Calculated properties

At the r²SCAN level, Sc2AsP (space group R-3m) shows a net magnetic moment μ of 0.00 μB/atom.
According to HSE, cadmium sulfide (CdS₂) (space group Pnnm) has a calculated min. direct gap of 2.07 eV and a calculated E_gap with SO coupling of 1.69 eV.
According to r²SCAN, Hf2VCo3 (space group R-3m) has a net magnetic moment μ of 0.00 μB/atom.
According to r²SCAN, sodium zinc selenide (Na₄Zn₃Se₅) (space group Pnma) has a theoretical density of 4.19 g cm⁻³, an energy relative to competing phases of -6 meV/atom and a cohesive energy Ec of 2.86 eV per atom.
According to learned potential, on a structure that it relaxed and DFT didn't, the (210) surface of HfTi3Si4 (space group Pm) (slab: large) has a H adsorption energy from a machine-learned potential (geometry optimized with that potential, not DFT) of -0.13 eV.
At the r2SCAN+rVV10 level, GaNbSi₂₂O₄₈ (space group C2) shows a formation energy per atom of -2.98 eV per atom.
According to r2SCAN+rVV10, Hf19C16As4 (space group P-3m1) has a formation energy per atom of -1.07 eV per atom.
At the r²SCAN level, Zn₄PS₂I(101) (space group I4̄2m) (remark: may be polar) shows a surface formation energy of 0.53 J m-2.